Calculated properties

| Formula | Symmetry | Case | Functional | Result |
|---|---|---|---|---|
| trigonal ordered W0.5Mo0.5S1.5Se0.5 | No. 156 | biaxially strained by -1.6% in the (0001) plane | PBE+D3(BJ) | volume 17.4 Å³/atom |
| orthorhombic Ti2NbN3 | No. 71 | biaxially strained by +2.25% in the (001) plane | r2SCAN | longest distance from Nb to its first shell of neighbours 2.203 Å; strain normal to the (001) plane -1.547 % |